Calculations on Pt in Fm-3m with PET-OMat, Reuss's bound at 300 K, on a structure that the potential relaxed and DFT didn't yield a bulk modulus of 225 GPa. Measurements on it find a bulk modulus of 278.3 GPa (fcc). Calculations on A15 Cr3Si with RPBE yield a bulk modulus of 234 GPa.